Calculated properties

## orthorhombic MgSn₃O₄ (Amm2)
DFT (r2SCAN) results
remark: doubtful: it includes the strain energy of another functional's geometry
ΔHf: -1.71 eV per atom

## VRuTaO6 (P42nm)
r2SCAN+rVV10 results
remark: doubtful: it includes the strain energy of another functional's geometry
ΔHf: -2.37 eV per atom

## trigonal La₃Sb₂Te (P3̄m1)
SG4 results
ΔHf: -1.40 eV per atom

## orthorhombic BeZn₃SeTeS₂ (Pmm2)
r2SCAN+D3(BJ) results
ΔHf: -0.83 eV per atom